According to PBE+D3, Sb2S2Te in I4/mmm (at 3 GPa) has a theoretical band gap of 0.0 eV.
According to WC, HfSnS4 (hafnium tin sulfide) in P-4m2, No. 115 has a theoretical band gap of 0.0 eV.
At the HSE06@PBE level, HfZrSi2O8 in C222 shows a theoretical band gap of 5.5 eV.
According to AM05, half-Heusler MnPdSb in F-43m, No. 216 (magnetic moments reversed on every other (111) plane) has a theoretical band gap of 0.0 eV.